{"formula": "Fm-3m Ir(111) on F-43m AlAs(111)A", "xc": "r²SCAN+rVV10", "shortest distance across [Å]": 2.35, "interface dipole [eV]": 0.261}
{"formula": "TiAl3(101) on a rhombohedral GeTe(11-20) substrate", "xc": "r²SCAN+rVV10", "shortest distance across [Å]": 2.46, "interface dipole [eV]": 0.0414}
{"formula": "Au(111) on a Ca4Bi2O(001) substrate, lattice match 2", "xc": "r²SCAN+rVV10", "shortest distance across [Å]": 2.81, "interface dipole [eV]": 1.89}
{"formula": "AgYTe2(001) on a SiO2(001) [P41212] substrate", "xc": "r²SCAN+rVV10", "shortest distance across [Å]": 2.06}
{"formula": "Fm-3m Ir(110) on P-43m Cu3VSe4(110)", "xc": "r²SCAN+rVV10", "shortest distance across [Å]": 2.45, "interface dipole [eV]": -0.938}
{"formula": "δ-NbN(100) on a hexagonal BN(0001) substrate, lattice match 2", "xc": "r²SCAN+rVV10", "shortest distance across [Å]": 2.96, "interface dipole [eV]": 0.694}
{"formula": "Ra(110) on a Si2N2O(110) substrate", "xc": "r²SCAN+rVV10", "shortest distance across [Å]": 2.70, "interface dipole [eV]": -1.93}
{"formula": "V3Sn(111) on a hexagonal CdS(10-10) substrate, lattice match 2", "xc": "r²SCAN+rVV10", "shortest distance across [Å]": 2.27, "interface dipole [eV]": -0.613}
{"formula": "CoSi(100) on a ZnGa2O4(100) substrate", "xc": "r²SCAN+rVV10", "shortest distance across [Å]": 1.68, "interface dipole [eV]": -1.11}
{"formula": "I4/mcm Mo5Ge3(110) on Pnma SrH2(100)", "xc": "r²SCAN+rVV10", "shortest distance across [Å]": 1.83, "interface dipole [eV]": 1.27}
{"formula": "HfSi2(010) on a Lu2WO6(101) substrate", "xc": "r²SCAN+rVV10", "shortest distance across [Å]": 1.96, "interface dipole [eV]": -0.265}
{"formula": "Ni3Sn4(001) on a GaSb(100) substrate", "xc": "r²SCAN+rVV10", "shortest distance across [Å]": 2.31, "interface dipole [eV]": 0.109}